compound  system  functional  remark  result
oxidative addition Co(CH2CHCH2)(CO)2(g) + SiH2Cl2(g) → Co(CH2CHCH2)(SiH2Cl)Cl(CO)2(g)  -  PBE0-D3(BJ)//ωB97X-D3(BJ)  the same calculation in ωB97M-V missed its lab check on transition metals' reaction enthalpies; a species has a lower, rearranged form  ΔrH(298 K) 17.4 kJ mol⁻¹
gas-phase reaction Nb(OiPr)5 → NbH(OiPr)4 + Me2CO  -  r2SCAN-D4//PBE0-D3(BJ)  not checked against measurements  ΔH_rxn at 298 K 174.5 kJ mol⁻¹
the gas-phase reaction Al(Me-amd)(C2H5)2 → Al(Me-amd)(C2H5)(CH2) + CH3  Me-amd: N,N'-dimethylacetamidinate  CCSD(T)//PBE0-D3(BJ)  not checked against measurements  ΔrH(298 K) 343.2 kJ mol⁻¹
gas-phase reaction BHCl2 → BHCl + Cl  -  optB88-vdW//PBE0-D3(BJ)  not checked against measurements  ΔrH(298 K) 496.6 kJ mol⁻¹